HSE06 on r2SCAN geometries predicts that an O atom (bonded to 1 In and 3 Zn; 3.17 Å from the defect) at an O vacancy holding two H (charge 0; as two H on metals; the missing O was bonded to 2 In and 1 Ga; nearest metals In at 1.8 Å, Ga at 2.1 Å, In at 2.4 Å, Ga at 3.1 Å and Zn at 3.4 Å) in amorphous In-Ga-Zn-O (In:Ga:Zn = 3:1:2) (remark: such values missed their lab check; a learned potential made the glass; includes a lasting rearrangement of the glass) has a quadrupole coupling C_Q of ¹⁷O of 2.90 MHz.

RPBE predicts that B at the coincidence interface of Cu(111) with Ru(0001) (one solute atom per 0.72 nm², matched at 13:12 surface cells, rotated by 16.1°, Ru strained by -2.7% and -2.7%) (remark: the same calculation in r2SCAN missed its lab check; an idealized interface, with no sites tried inside the Ru; the conductor would break within itself first) has a Rice-Wang change in the work of separation per solute atom (negative if embrittling) (solute on the Ru fracture surface) of 0.30 eV.